ZnBeS2 in Pna2_1, #33, (100) surface, 9.3 Å film
functional: r²SCAN
electron affinity (EA): 2.70 eV